Relaxed structures from a DFT study of CH3C(CH2)CH2 adsorbed on Al/Ru-terminated RuAl(110)

They can include metastable forms and reference structures, such as a clean host or a free molecule. Learned potentials proposed many of the starting structures, and made any amorphous part.

A slab (Al32C4H7Ru32), relaxed in rev-vdW-DF2 with the first 32 atoms held:
75
Lattice="10.3674 0 0 -3.4558 9.7744 0 0 0 25" pbc="T T F"
Ru 0.864 1.222 6
Al 3.456 1.222 6
Ru 6.048 1.222 6
Al 8.639 1.222 6
Al 0 3.665 6
Ru 2.592 3.665 6
Al 5.184 3.665 6
Ru 7.776 3.665 6
Ru -0.864 6.109 6
Al 1.728 6.109 6
Ru 4.32 6.109 6
Al 6.912 6.109 6
Al -1.728 8.553 6
Ru 0.864 8.553 6
Al 3.456 8.553 6
Ru 6.048 8.553 6
Al 0 0 8.116
Ru 2.592 0 8.116
Al 5.184 0 8.116
Ru 7.776 0 8.116
Ru -0.864 2.444 8.116
Al 1.728 2.444 8.116
Ru 4.32 2.444 8.116
Al 6.912 2.444 8.116
Al -1.728 4.887 8.116
Ru 0.864 4.887 8.116
Al 3.456 4.887 8.116
Ru 6.048 4.887 8.116
Ru -2.592 7.331 8.116
Al 0 7.331 8.116
Ru 2.592 7.331 8.116
Al 5.184 7.331 8.116
Ru 0.863 1.225 10.216
Al 3.458 1.233 10.231
Ru 6.035 1.228 10.202
Al 8.635 1.215 10.205
Al 0.003 3.675 10.21
Ru 2.596 3.664 10.204
Al 5.187 3.675 10.248
Ru 7.772 3.671 10.208
Ru -0.877 6.117 10.2
Al 1.71 6.109 10.204
Ru 4.31 6.112 10.21
Al 6.892 6.093 10.235
Ru 6.052 8.547 10.205
Al -1.734 8.554 10.236
Ru 0.857 8.556 10.209
Al 3.454 8.566 10.211
Ru 2.605 0.014 12.303
Al 5.193 0.029 12.346
Ru -0.813 2.408 12.283
Al 6.969 2.43 12.277
Al 1.772 2.464 12.345
Al -1.701 4.844 12.309
Ru 0.866 4.902 12.301
Al 3.436 4.92 12.277
Al -0.042 7.339 12.342
Ru 2.554 7.347 12.285
Al 5.145 7.326 12.308
Ru 7.754 7.276 12.306
Ru 4.337 9.767 12.303
Ru 4.379 2.469 12.382
Al -3.432 9.728 12.354
Ru 6.07 4.894 12.597
C 4.695 3.976 14.176
H 4.467 2.871 14.368
H 3.854 4.589 14.55
C 6.204 5.83 14.631
C 6.01 4.407 14.659
H 5.352 6.483 14.849
H 7.158 6.22 15.001
H 6.86 2.441 15.051
H 7.986 3.798 15.307
C 6.937 3.482 15.403
H 6.673 3.494 16.476

A slab (Al32C4H7Ru32), relaxed in rev-vdW-DF2 with the first 32 atoms held:
75
Lattice="10.3674 0 0 -3.4558 9.7744 0 0 0 25" pbc="T T F"
Ru 0.864 1.222 6
Al 3.456 1.222 6
Ru 6.048 1.222 6
Al 8.639 1.222 6
Al 0 3.665 6
Ru 2.592 3.665 6
Al 5.184 3.665 6
Ru 7.776 3.665 6
Ru -0.864 6.109 6
Al 1.728 6.109 6
Ru 4.32 6.109 6
Al 6.912 6.109 6
Al -1.728 8.553 6
Ru 0.864 8.553 6
Al 3.456 8.553 6
Ru 6.048 8.553 6
Al 0 0 8.116
Ru 2.592 0 8.116
Al 5.184 0 8.116
Ru 7.776 0 8.116
Ru -0.864 2.444 8.116
Al 1.728 2.444 8.116
Ru 4.32 2.444 8.116
Al 6.912 2.444 8.116
Al -1.728 4.887 8.116
Ru 0.864 4.887 8.116
Al 3.456 4.887 8.116
Ru 6.048 4.887 8.116
Ru -2.592 7.331 8.116
Al 0 7.331 8.116
Ru 2.592 7.331 8.116
Al 5.184 7.331 8.116
Ru 0.869 1.216 10.205
Al 3.451 1.222 10.235
Ru 6.042 1.225 10.21
Al 8.639 1.236 10.211
Al -0.003 3.658 10.206
Ru 2.592 3.668 10.216
Al 5.188 3.676 10.232
Ru 7.764 3.671 10.202
Ru -0.867 6.115 10.209
Al 1.732 6.117 10.21
Ru 4.325 6.108 10.204
Al 6.915 6.119 10.248
Al -1.746 8.536 10.235
Ru 0.851 8.56 10.199
Al 3.438 8.552 10.204
Ru 6.038 8.556 10.209
Al 5.144 0.006 12.342
Ru 7.739 0.018 12.285
Ru -0.846 2.435 12.303
Ru 4.334 2.456 12.302
Al 6.921 2.474 12.347
Al -1.668 4.872 12.278
Ru 0.917 4.852 12.283
Al 3.503 4.906 12.346
Al 0.028 7.288 12.308
Ru 2.594 7.344 12.301
Al 5.164 7.363 12.277
Ru -0.883 9.72 12.307
Al 6.874 9.77 12.306
Al 1.752 2.397 12.354
Ru 6.11 4.914 12.382
Ru -2.57 7.338 12.595
C 6.431 6.427 14.179
H 6.209 5.322 14.372
H 5.586 7.036 14.55
C -2.435 8.289 14.621
C 7.745 6.866 14.659
H 7.079 8.94 14.842
H -1.481 8.686 14.987
H 8.611 4.908 15.057
H -0.641 6.275 15.308
C -1.688 5.951 15.406
H -1.951 5.965 16.479

A slab (Al32C4H7Ru32), relaxed in rev-vdW-DF2 with the first 32 atoms held:
75
Lattice="10.3674 0 0 -3.4558 9.7744 0 0 0 25" pbc="T T F"
Ru 0.864 1.222 6
Al 3.456 1.222 6
Ru 6.048 1.222 6
Al 8.639 1.222 6
Al 0 3.665 6
Ru 2.592 3.665 6
Al 5.184 3.665 6
Ru 7.776 3.665 6
Ru -0.864 6.109 6
Al 1.728 6.109 6
Ru 4.32 6.109 6
Al 6.912 6.109 6
Al -1.728 8.553 6
Ru 0.864 8.553 6
Al 3.456 8.553 6
Ru 6.048 8.553 6
Al 0 0 8.116
Ru 2.592 0 8.116
Al 5.184 0 8.116
Ru 7.776 0 8.116
Ru -0.864 2.444 8.116
Al 1.728 2.444 8.116
Ru 4.32 2.444 8.116
Al 6.912 2.444 8.116
Al -1.728 4.887 8.116
Ru 0.864 4.887 8.116
Al 3.456 4.887 8.116
Ru 6.048 4.887 8.116
Ru -2.592 7.331 8.116
Al 0 7.331 8.116
Ru 2.592 7.331 8.116
Al 5.184 7.331 8.116
Ru 0.871 1.221 10.209
Al 3.447 1.199 10.234
Ru 6.042 1.224 10.205
Al 8.634 1.216 10.205
Al 0.007 3.672 10.21
Ru 2.603 3.656 10.2
Al 5.186 3.66 10.236
Ru 7.778 3.667 10.216
Ru -0.866 6.113 10.204
Al 1.734 6.093 10.204
Ru 4.326 6.104 10.21
Al 6.921 6.117 10.232
Ru 0.871 8.544 10.21
Ru 6.057 8.543 10.202
Al -1.72 8.559 10.248
Al 3.469 8.556 10.211
Ru 7.762 0.014 12.302
Al 10.334 0.051 12.278
Ru 4.275 2.406 12.307
Al 1.678 2.455 12.308
Ru 9.452 2.481 12.283
Al -1.725 4.938 12.346
Ru 0.876 4.894 12.3
Al 3.476 4.852 12.342
Ru 6.056 4.905 12.302
Al 0.037 7.323 12.277
Ru 2.621 7.301 12.285
Al 5.209 7.35 12.347
Al 1.737 9.737 12.306
Al 6.86 2.451 12.355
Ru -2.587 7.399 12.383
Ru 2.591 0.023 12.595
C -1.265 8.204 14.18
H -2.232 7.628 14.375
C 3.449 0.467 14.62
H -0.409 7.61 14.55
C -1.287 9.59 14.661
H 0.892 9.654 14.838
H 3.505 1.498 14.984
H -3.419 9.75 15.063
H 0.951 1.486 15.309
C 0.997 0.391 15.409
H 1.1 0.15 16.483

A slab (Al32C4H7Ru32), relaxed in rev-vdW-DF2 with the first 32 atoms held:
75
Lattice="10.3674 0 0 -3.4558 9.7744 0 0 0 25" pbc="T T F"
Ru 0.864 1.222 6
Al 3.456 1.222 6
Ru 6.048 1.222 6
Al 8.639 1.222 6
Al 0 3.665 6
Ru 2.592 3.665 6
Al 5.184 3.665 6
Ru 7.776 3.665 6
Ru -0.864 6.109 6
Al 1.728 6.109 6
Ru 4.32 6.109 6
Al 6.912 6.109 6
Al -1.728 8.553 6
Ru 0.864 8.553 6
Al 3.456 8.553 6
Ru 6.048 8.553 6
Al 0 0 8.116
Ru 2.592 0 8.116
Al 5.184 0 8.116
Ru 7.776 0 8.116
Ru -0.864 2.444 8.116
Al 1.728 2.444 8.116
Ru 4.32 2.444 8.116
Al 6.912 2.444 8.116
Al -1.728 4.887 8.116
Ru 0.864 4.887 8.116
Al 3.456 4.887 8.116
Ru 6.048 4.887 8.116
Ru -2.592 7.331 8.116
Al 0 7.331 8.116
Ru 2.592 7.331 8.116
Al 5.184 7.331 8.116
Ru 0.879 1.208 10.206
Al 3.464 1.241 10.216
Ru 6.053 1.218 10.211
Al 8.649 1.234 10.208
Al -0.009 3.644 10.206
Ru 2.584 3.676 10.213
Al 5.184 3.665 10.232
Ru 7.757 3.671 10.2
Ru -0.851 6.106 10.22
Al 1.737 6.129 10.197
Ru 4.328 6.098 10.203
Al 6.92 6.119 10.249
Al -1.757 8.523 10.246
Al 3.439 8.547 10.214
Ru 0.846 8.573 10.2
Ru 6.042 8.552 10.223
Ru 2.612 0.002 12.286
Ru 7.764 0.039 12.29
Ru -0.856 2.427 12.312
Al 1.74 2.423 12.348
Ru 4.332 2.439 12.314
Al 6.915 2.478 12.35
Al -1.679 4.858 12.262
Ru 0.928 4.87 12.266
Al 3.511 4.891 12.338
Al -0.034 7.328 12.311
Ru 2.543 7.322 12.308
Al 5.106 7.368 12.256
Al -3.437 9.762 12.319
Al 1.73 9.77 12.346
Ru 6.097 4.894 12.383
Ru 7.735 7.301 12.549
C 6.275 6.539 14.13
H 6.223 5.405 14.318
C -1.652 6.578 14.463
H 5.338 7 14.492
H -1.604 5.484 14.583
C 7.454 7.225 14.654
H -0.772 7.071 14.89
H 6.415 9.021 15.285
C 7.306 8.429 15.546
H -2.178 9.081 15.472
H 7.206 8.104 16.597

A slab (Al32C4H7Ru32), relaxed in rev-vdW-DF2 with the first 32 atoms held:
75
Lattice="10.3674 0 0 -3.4558 9.7744 0 0 0 25" pbc="T T F"
Ru 0.864 1.222 6
Al 3.456 1.222 6
Ru 6.048 1.222 6
Al 8.639 1.222 6
Al 0 3.665 6
Ru 2.592 3.665 6
Al 5.184 3.665 6
Ru 7.776 3.665 6
Ru -0.864 6.109 6
Al 1.728 6.109 6
Ru 4.32 6.109 6
Al 6.912 6.109 6
Al -1.728 8.553 6
Ru 0.864 8.553 6
Al 3.456 8.553 6
Ru 6.048 8.553 6
Al 0 0 8.116
Ru 2.592 0 8.116
Al 5.184 0 8.116
Ru 7.776 0 8.116
Ru -0.864 2.444 8.116
Al 1.728 2.444 8.116
Ru 4.32 2.444 8.116
Al 6.912 2.444 8.116
Al -1.728 4.887 8.116
Ru 0.864 4.887 8.116
Al 3.456 4.887 8.116
Ru 6.048 4.887 8.116
Ru -2.592 7.331 8.116
Al 0 7.331 8.116
Ru 2.592 7.331 8.116
Al 5.184 7.331 8.116
Ru 0.849 1.235 10.206
Al 3.446 1.209 10.208
Ru 6.042 1.226 10.21
Al 8.631 1.202 10.216
Ru 7.794 3.645 10.201
Al 0.029 3.695 10.246
Ru 2.598 3.666 10.223
Al 5.201 3.671 10.214
Ru -0.877 6.112 10.22
Al 1.719 6.099 10.249
Ru 4.312 6.121 10.203
Al 6.902 6.089 10.197
Ru 0.882 8.547 10.2
Ru 6.055 8.543 10.213
Al -1.719 8.574 10.206
Al 3.455 8.553 10.232
Ru 2.584 0.016 12.312
Ru 7.763 0.005 12.314
Al 10.355 0.02 12.348
Ru 4.332 2.405 12.29
Al 6.909 2.448 12.346
Ru 9.484 2.441 12.286
Al 1.71 2.455 12.319
Al -1.692 4.891 12.312
Al 3.534 4.851 12.256
Ru 6.097 4.897 12.308
Al 5.129 7.328 12.338
Ru 7.712 7.347 12.267
Al -0.049 7.36 12.263
Al 1.724 9.741 12.35
Ru 2.541 7.325 12.383
Ru 0.906 4.916 12.55
C 2.368 5.684 14.128
H 2.415 6.819 14.317
H 3.308 5.227 14.489
C -0.072 5.628 14.47
H -0.129 6.721 14.589
C 1.195 4.991 14.656
H -0.947 5.126 14.899
H 2.25 3.202 15.28
H 0.477 3.129 15.477
C 1.356 3.787 15.546
H 1.459 4.112 16.597
